ωB97M-V/SMD//B3LYP-D4 run on transition state 2 of the aqueous-phase Zr(OH)F2-OZr(OH)3 + HCl reaction (Zr–O scission, cluster model of ZrO2), 3 further explicit waters, etchant at 1 mol/L, its parts already together, a path on which the metal first binds the new group; at this point: Zr-O breaks finished: Wiberg bond order (WBO) of the zirconium–oxygen bond to the leaving group = 0.04, IAO net charge q(Zr) of the central atom = 1.76 e, q_IAO(leaving O) = -0.83 e
optB88-vdW on rev-vdW-DF2 geometries run on bare monoclinic ZrO2(-111), ordered monolayer of the amine C6H7N (R-NH2 → RNH2*, R = phenyl), 4.51 molecules per nm², 2 per cell (remark: this kind of calculation missed its lab check; such changes were mostly too negative) finished: work function change upon coating (vacuum level shift, no band bending) = -1.63 eV
HISS run on defect complex of an oxygen vacancy and an added hydrogen atom near the a-HfO2/a-Al2O3 heterointerface, 0.9 Å into the amorphous HfO2 from interface 1 (remark: one site in one model; a metastable level in HSE06; the passivant doesn't stay bonded at the defect; includes a wider rearrangement of the stack; the same calculation in HSE06 missed its lab check) finished: trap energy ET − EV for the +2/+1 transition, with respect to the a-HfO2 valence band = 1.86 eV
RPBE//rev-vdW-DF2 run on reaction Mo(CH2CHCH2)Cp(CO)2* + H* → Mo(CH2CHCH2)(CO)2* + CpH* on Mo(111) (remark: the path may rise further; the barrier may be far too high, as the path may not begin at the reactant's lowest pose; only an estimate, as no saddle converged) finished: activation barrier from reactants adsorbed at infinite separation = 1.59 eV